DFT results

Q: What does r2SCAN meta-GGA give for N2 S2 Tb2 Ti1 (Cmce) (remark: 4f moments left out)?
A: The magnetic moment is 0.0 μB per atom.

Q: What does HSE06+D3 give for Tl2ZnTe2 (P-4m2)?
A: The magnetic moment is 0.0 μB per atom.